Calculated properties

| crystal | symmetry | case | method | remark | result |
|---|---|---|---|---|---|
| AlN | P63mc | Na on Al's site at the threading screw (c-type) dislocation, Burgers vector [0001], line along [0001], lowest core structure found, one defect per 10.0 Å of line | HSE06 on r²SCAN geometries | not checked against measurements | stable q (core site, EF − EV = Eg/2) -2 e; stable q (bulk site, EF − EV = Eg/2) -2 e; charge transition level ε(+2/-1) at the dislocation core, relative to the bulk VBM 2.21 eV; charge transition level ε(-1/-2) at the dislocation core, relative to the bulk VBM 2.67 eV; charge transition level ε(+1/-1) in the bulk, relative to the VBM 1.16 eV; charge transition level ε(-1/-2) in the bulk, relative to the VBM 1.83 eV |
| monoclinic ZrO2 | P21/c | Ge on Zr's site next to a vacancy of O, charge +1, spin 1/2, on the O site with 3 Zr at a mean 2.09 Å, about C1 symmetry | PBEsol on HSE06 geometries | this charge is never the stable one | spin population summed over all Ge atoms 0.41 electrons; spin population summed over all O atoms 0.51 electrons; spin population summed over all Zr atoms 0.07 electrons |
| amorphous In-Ga oxide (In:Ga = 1:2) | - | O atom (bonded to 2 In and 1 Ga; to 3 In and 1 Ga without the defect; 2.61 Å from the defect) at interstitial H (charge +1; as a hydroxyl; nearest metals Ga at 2.4 Å, In at 2.6 Å, In at 2.7 Å, In at 2.9 Å and Ga at 3.1 Å) | DFT (r2SCAN) | such values missed their lab check; a learned potential made the glass | ¹⁷O quadrupole coupling constant (C_Q) 5.41 MHz; quadrupolar asymmetry 0.12 |
| amorphous As2Se3 with one added Ni atom | - | q = +1, mean over supercells | HSE06 on r²SCAN geometries | the same calculation in r2SCAN missed its lab check; a learned potential made the glass; an electronic state is unsure; the guest binds to a flaw of the glass in some cells; a lower path may be missing | diffusion barrier for 10 Å of travel starting at the global-minimum site 1.12 eV |
| reaction IrCp(CO)2* + H* → Ir(CO)2* + CpH* on Ir(100) | - | - | harmonic transition-state theory on r²SCAN+rVV10//rev-vdW-DF2 | the same calculation in rev-vdW-DF2 missed its lab check on barriers; the path may rise further; only an estimate, as no saddle converged | lg(k_rev/s⁻¹) at 300 °C, site-normalised, unit coverages 4.0 |
| wurtzite GaN | P63mc | B on Ga's site next to Mn on Ga's site, charge 0, spin 2, about C1 symmetry, nucleus: Ga with 4 N at 1.92 to 1.95 Å, 3.2 Å from the atom with the most spin | DD-PBE0 on HSE06 geometries | - | e²qQ/h for ⁶⁹Ga 1.29 MHz; net unpaired spin inside the atomic Voronoi polyhedron 0.009 electrons |
| Ni(Me-amd)2 adsorbed on Ni/Si-terminated NiSi(010) (axes b < a < c) | - | Me-amd: N,N'-dimethylacetamidinate | detailed balance with unit sticking on r²SCAN+rVV10//rev-vdW-DF2 | the same calculation in rev-vdW-DF2 missed its lab check on binding energies; the surface itself rearranges; some starts fell apart, so it may be short-lived | log10 of the desorption rate constant in s⁻¹ at 200 °C -35.8; log10 of the desorption rate constant in s⁻¹ at 300 °C -25.8; log10 of the desorption rate constant in s⁻¹ at 400 °C -18.8 |
| rutile GeO2 | P42/mnm | Cr on Ge's site, net spin 1 μB at charge +1 and 2 μB at charge 0 | hybrid DFT (HSE06) | such barriers missed their lab check, and real ones can be far lower | classical barrier to electron trapping by the defect in charge state +1, from configuration-coordinate curves 2.25 eV; classical thermal barrier for hole capture from the 1D configuration-coordinate model, starting charge state 0 0.10 eV; Marcus activation energy for hole capture by the defect in charge state 0 0.10 eV |
| lead zirconate titanate 50/50 | R3m | substitutional scandium impurity at the lead site, Wyckoff 3a site with 9 O neighbours, mean distance 2.77 Å, under the most favourable growth conditions, Δμ_Sc = -5.92 eV and Δμ_Pb = 0 eV relative to the elemental phases | r²SCAN with HSE06 band edges | not checked against measurements | defect formation energy of the +1 charge state for EF at the valence band edge -0.57 eV; defect formation energy at mid-gap 1.37 eV |
| alpha-aluminium oxide | R-3c | substitutional chlorine impurity at the oxygen site neighboring a substitutional fluorine impurity at the oxygen site, charge +1, spin 1/2, about C1 symmetry, nucleus: Cl with 4 Al at 2.17 to 2.30 Å, part of the defect, 3.86 Å from the atom with the most spin | r²SCAN on HSE06 geometries | this charge is never the stable one | ³⁵Cl quadrupole coupling constant 15.2 MHz; net unpaired spin inside the atomic Voronoi polyhedron 0.024 electrons |
| amorphous Ga-Zn oxide (Ga:Zn = 2:1) | - | O atom (bonded to 2 Ga and 1 Zn; 2.60 Å from the defect) at an O vacancy holding two H (charge 0; as two H on metals; the missing O was bonded to 2 Ga and 1 Zn; nearest metals Ga at 1.7 Å, Zn at 1.8 Å, Ga at 2.1 Å, Ga at 3.0 Å and Ga at 3.3 Å) | LAK on r²SCAN geometries | such values missed their lab check; a learned potential made the glass | ¹⁷O quadrupole coupling constant (C_Q) 4.64 MHz |
| hydroxylated wurtzite ZnO(0001) with a bridging OH density of 5.6 × 10¹⁴ cm⁻² | - | surface O atom (bonded to H and Zn, and to Ti of the adsorbate; 0.7 Å above the adsorbate-free surface's top heavy atom) beside the adsorbed product of the step O-H* + Ti(OiPr)4 → O-Ti(OiPr)3* + iPrOH, surface coverage 0.92 nm⁻² | r²SCAN ΔSCF on r²SCAN+rVV10 geometries | its lab check passed, but had no case like this; the slab has an unscreened polarization field; the slab's own field lowers the top's lines by roughly 0.2 eV against the substrate's; the product may have lower forms | O 1s BE (vs. E_vac of the adsorbate-free surface, one-point calibration to experiment) 533.98 eV; binding energy offset of the oxygen 1s photoemission peak from the substrate's own peak 0.70 eV; O 1s initial-state shift vs. the substrate line -0.36 eV |
| β-PbF2(111) | - | reaction PbCl* + F* → Pb vacancy + PbFCl(g) at a top Pb atom (originally bonded to 7 F), 1.35 nm² cell | HSE06-D3(BJ)//r²SCAN+rVV10 | not checked against measurements; may include a rearrangement of the surface; the vacancy's form may be peculiar to r2SCAN+rVV10 | E_des of the etch product 2.98 eV |
| tantalum diboride | P6/mmm | substitutional chromium impurity at the tantalum site | RPBE on r²SCAN geometries | not checked against measurements | solution energy of Cr relative to bulk Cr and bulk Ta 0.80 eV |
| the reaction AlH(CH3)2Cl* + NiCl* → Al(CH3)2Cl* + NiHCl* on Al-terminated NiAl(100) | - | - | optB88-vdW//rev-vdW-DF2 | this method puts whole depositions too far uphill; a bond is so stretched that an adsorbate may be little more than its pieces | energy of reaction with all species adsorbed separately -0.25 eV |
| gaseous GaCl2(OiPr) | - | name: dichloro(isopropoxo)gallium | binary-encounter-Bethe (BEB) theory on G0W0 levels//ωB97X-D3(BJ) | not checked against measurements | ionization rate constant Kiz for Maxwellian electrons at Te = 2 eV 2.8e-16 m³/s; ionization rate constant Kiz for Maxwellian electrons at Te = 3 eV 2.9e-15 m³/s; ionization rate constant Kiz for Maxwellian electrons at Te = 5 eV 2.2e-14 m³/s; ionization rate constant Kiz for Maxwellian electrons at Te = 10 eV 1.2e-13 m³/s |
| elemental ruthenium | P63/mmc | pair of off-center substitutional Cl atoms on Ru sites, 96-atom supercell, Cl–Cl distance 3.22 Å, site separation 3.79 Å, no common host neighbours, both Cl coordinated by 3 Ru | RPBE on rescaled r²SCAN geometries | the same calculation in r2SCAN missed its lab check on indium's pairs in Cu and Ag; may include binding to the vacancy beside Cl | E_bind (> 0 attractive, < 0 repulsive) 0.140 eV |
| (0001) face of α-quartz SiO2, 9.7 geminal silanols per nm², modified by replacing OH with Cl (9.7 per nm²) | - | recoil ejection of OSiCl3 from the surface, whole OSiCl3 group kicked along the outward surface normal, 1 O–Si bond to the surface, group's O atom 2.95 Å below the topmost atom, 1.44 nm² cell, 0 K | r²SCAN molecular dynamics | not checked against measurements | estimated outward kinetic energy Ek retained by OSiCl3 after ejection by a recoil of 21.11 eV 3.66 eV; estimated outward kinetic energy Ek retained by OCl3Si after ejection by a recoil of 22.3 eV 6.34 eV; estimated outward kinetic energy Ek retained by OSiCl3 after ejection by a recoil of 24.88 eV 10.46 eV; estimated outward kinetic energy Ek retained by OSiCl3 after ejection by a recoil of 30.97 eV 18.92 eV |
| H-terminated Ge(001)-(2×1) except at the reaction site | - | reaction GeH2* → Ge* + H2(g) (elimination from an adsorbed fragment; the group's H leaves with one of its own H atoms) bridging the two atoms of one dimer (Ge and Ge), A = 2.56 nm² per surface cell | transition-state theory on r²SCAN+rVV10 | not checked against measurements; the surface rearranged as it relaxed | base-10 logarithm of the barrier-crossing rate constant in s⁻¹ at 300 °C 3.7; base-10 logarithm of the barrier-crossing rate constant in s⁻¹ at 400 °C 5.1; base-10 logarithm of the barrier-crossing rate constant in s⁻¹ at 500 °C 6.1 |
| amorphous ternary oxide containing indium and gallium in a mole ratio of 3 to 1 | - | O atom (bonded to 2 In and 1 Ga; 3.41 Å from the defect) at an O vacancy holding one H (charge -1; as H on metal; the missing O was bonded to 3 In and 1 Ga; nearest metals In at 2.1 Å, In at 2.2 Å, Ga at 2.5 Å, In at 2.7 Å and In at 3.6 Å) | DFT (r2SCAN) | not checked against measurements; a learned potential made the glass; it may ionize in a larger cell; metals trap two of the electrons, and in HSE06 such forms are almost never as stable as charge +1; without the cell's charged background, about 0.2 eV higher per unit of positive charge; with the core hole its sign may differ | O 1s XPS binding energy shift (initial-state approximation) referenced to the mean of all O sites in the defect-free film -0.27 eV; initial-state O 1s core-level binding energy shift relative to the same atom in the defect-free structure -0.10 eV |
| amorphous Ga-Zn oxide (Ga:Zn = 1:1) | - | Zn atom (bonded to 4 O; 3.84 Å from the defect) at an O vacancy (charge +2; the missing O was bonded to 2 Ga and 2 Zn; nearest metals Ga at 1.8 Å, Ga at 2.0 Å, Zn at 2.1 Å, Zn at 2.6 Å and Zn at 3.4 Å) | DFT (r2SCAN) | not checked against measurements; a learned potential made the glass; without the cell's charged background, about 0.2 eV higher per unit of positive charge; with the core hole its sign may differ | Zn 1s XPS binding energy shift (initial-state approximation) referenced to the mean of all Zn sites in the defect-free film 0.22 eV; initial-state Zn 1s core-level binding energy shift relative to the same atom in the defect-free structure 0.18 eV |
| gas-phase dissociative ionization e⁻ + ScEt2(NH2) → ScEt2⁺ (rearranged) + NH2 + 2 e⁻ | - | - | PBE0-D3(BJ)//ωB97X-D3(BJ) | not checked against measurements | minimum energy thermochemically required for the reaction at 0 K 9.57 eV |
| hydroxylated monoclinic HfO2(-111) surface (2.3 terminal OH/nm², 2.3 bridging OH/nm²) | - | surface O atom (bonded to Hf, and to Si of the adsorbate; accepting an H bond from O; level with the adsorbate-free surface's top heavy atom) beside the adsorbed product of the step O-SiH2(NEt2)* + H2O → O-SiH2(OH)* + HNEt2 (earlier: SiH2(NEt2)2 binds at O-H and loses NEt2 as HNEt2), surface coverage 0.76 nm⁻² | r²SCAN on r²SCAN+rVV10 geometries | the product may have lower forms | ground-state Bader charge of O -1.46 e; Bader charge on O in the core-hole state, including the charge of the hole -0.84 e |
| molybdenum | Im-3m | randomly distributed substitutional I on Mo sites, defect-to-lattice-site ratio 6.0:100, frozen ions, orientationally averaged | LDA + Kubo-Greenwood on PBEsol geometries | - | residual (zero-temperature) resistivity 47.4 uOhm cm; specific residual resistivity of the defects ρ0/c 7.9 μΩ cm per % of sites |
| Mo3Al | Pm-3n | substitutional manganese impurity at the molybdenum site | optB86b-vdW on r²SCAN geometries | not checked against measurements | solution energy of Mn relative to bulk Mn and bulk Mo 0.58 eV |
| polar orthorhombic (Pca21) HfO2 with Sc on 3.12% of the cation sites and P on 3.12% of the cation sites | - | stress-free, one quasi-random Hf30ScPO64 cell | hybrid DFT (HSE06) | not checked against measurements | calculated band gap (counting any defect levels) 5.9 eV |
| β-trisilicon tetranitride | - | substitutional magnesium impurity at the silicon site neighboring silicon on the nitrogen site, at the N site with 3 Si neighbors (average distance 1.74 Å), spin moment 1 μB in the -2 charge state and 0 μB in the -3 charge state | HISS | the pair isn't bound at some charges | mass-weighted structural difference ΔQ = (Σ mi ΔR_i²)^½ between charge states -2 and -3 2.59 amu^½ Å; maximum displacement of any atom between the q = -2 and q = -3 geometries 0.27 angstrom |
| amorphous ternary oxide containing indium and zinc in a mole ratio of 1 to 3 | - | O atom (neighbours Zn at 1.92 Å (which has 4 O), Zn at 1.95 Å (3 O), Zn at 1.98 Å (4 O), Zn at 2.05 Å (4 O); 2.71 Å from the defect) at an O vacancy (charge 0; the missing O was bonded to 1 In and 3 Zn; nearest metals Zn at 1.5 Å, Zn at 1.5 Å, In at 2.1 Å, Zn at 2.5 Å and Zn at 3.0 Å) | r²SCAN with half a core hole | such values missed their lab check; a learned potential made the glass; it may ionize in a larger cell | O K-edge onset energy relative to that of the same atom in the defect-free cell -0.97 eV; O K-edge NEXAFS centroid shift referenced to the same atom without the defect -0.36 eV |
| gas-phase oxidative addition of SiH2Cl2 at Ir(C2H4)(acac) to form IrH(SiHCl2)(C2H4)(acac) | - | acac: acetylacetonate | PBE0-D3(BJ)//ωB97X-D3(BJ) | the same calculation in ωB97M-V missed its lab check on transition metals' reaction enthalpies | reaction enthalpy ΔHr (298 K) -272.0 kJ/mol |
| otherwise H-covered 3C-SiC(001)-2×1 | - | reaction H(g) + F* → HF(g) (abstraction by a radical) at a surface Si atom, next to an H-covered Si atom, in-plane cell area 1.52 nm² | RPBE//r²SCAN+rVV10 | not checked against measurements | energy of the separated products relative to the separated reactants -0.04 eV |
| hafnium(III) nitride | Fm-3m | lanthanum diffusion by exchange with a vacancy, substituting for Hf, as a complex with a vacant Hf site | DFT (r2SCAN) | not checked against measurements; activation energies built on it missed their lab check | Em (3D) 4.46 eV; peak energy of the highest impurity–vacancy exchange step, measured from the most strongly bound impurity–vacancy pair 3.52 eV |
| reaction Al(C2H5)* + H* → Al* + C2H6* on Al/Cu-terminated θ-CuAl2(101) | - | - | harmonic transition-state theory on RPBE//rev-vdW-DF2 | - | lg(kf/s⁻¹) at 200 °C, site-normalised, unit coverages -3.6; lg(kf/s⁻¹) at 300 °C, site-normalised, unit coverages -0.7; lg(kf/s⁻¹) at 400 °C, site-normalised, unit coverages 1.3; lg(k_rev/s⁻¹) at 300 °C, site-normalised, unit coverages -2.7 |